1. Cl-terminated α-cristobalite SiO2(101) (4.9 Cl nm⁻²), etch step (*O)2SiCl2 + Cl2(g) → (*O)SiCl3 + *OCl (Cl2 breaking the Si-O back bond; once the site has reacted with 1 HCl), supercell cross-section 1.63 nm²: HSE06-D3(BJ)//r2SCAN+rVV10 calculated initial thin-slab band gap including surface states 7.38 eV, vacuum-referenced highest occupied eigenvalue of the slab prior to the step -8.96 eV, pre-reaction lowest unoccupied energy level of the slab with respect to vacuum -1.57 eV, calculated E_gap (thin slab, incl. surface states, products adsorbed) 5.34 eV